DFT results

## NiAuGa [Cmcm]
DFT (r2SCAN) results
ρλ along the worst axis: 15.4 ×10⁻¹⁶ Ω m²